Compound & Symmetry & Case & Theory & Absorption coefficient at 589 nm on HSE06's bands [per μm] & Electronic permittivity by independent particles on HSE06's bands & Abbe number on HSE06's bands \\
\hline
Cs$_3$MgTiBr$_9$ & P6$_3$22 & wavelength: 589 & HSE06 with independent particles & 0 & 3.57 & 8.1 \\